Calculated properties

We ran r²SCAN+rVV10 on SiH4 adsorbed on a free monolayer of MoS2 (coverage 0.72 per nm², intact) and found that its closest-contact distance between adsorbate Si and surface S atoms not bonded to each other is 3.46 Å and its largest Si-H bond length change, adsorbed minus free molecule is 0.002 Å.